According to PBEsol0, Zr2SnPtS8 [C2/c] (remark: doubtful: it includes the strain energy of another functional's geometry) has an energy relative to the C2/m order with 67% unlike pairs of -4.066 meV/atom.